Calculated properties

[HSE06] SbOF₃ (space group P2₁2₁2₁): computed bandgap = 4.16 eV